{"formula": "CH2NH2 adsorption on Ni-terminated δ-Ni2Si(100), axes ordered b < a < c", "xc": "RPBE//rev-vdW-DF2", "remark": "the same calculation in rev-vdW-DF2 missed its lab check", "E_form (ref. CH4(g), NH3(g), H2(g)) [eV]": 1.24}